Pd<sub>2</sub>PtSn<sub>4</sub> (C2/m, #12) by r2SCAN => imaginary part of the interband dielectric function at 3 eV 14, imaginary part of the interband dielectric function at 5 eV 7.1
Ca2Pt2ZnSn3 (Cm), 119Sn Mössbauer spectrum by r2SCAN => ⟨δ⟩ relative to CaSnO<sub>3</sub> or SnO<sub>2</sub> 1.84 mm/s